InGaZnO4 quenched into the amorphous state at 270 K ps⁻¹, O atom (bonded to 3 Ga; to 2 Ga without the defect; 2.74 Å from the defect) at an O vacancy holding one H (charge -1; as H on metal; the missing O was bonded to 1 In and 2 Ga; nearest metals Ga at 1.7 Å, Ga at 1.8 Å, In at 2.5 Å, Ga at 3.4 Å and Zn at 3.4 Å)
functional: r2SCAN meta-GGA
remark: not checked against measurements; a learned potential made the glass; metals trap two of the electrons, and in HSE06 such forms are almost never as stable as charge +1; includes a lasting rearrangement of the glass; without the cell's charged background, about 0.2 eV higher per unit of positive charge; with the core hole its sign may differ
O 1s binding energy shift in the initial-state approximation, relative to the O mean in the pristine film: 0.16 eV
initial-state oxygen 1s core-electron binding energy minus that of the same atom without the defect: 0.44 eV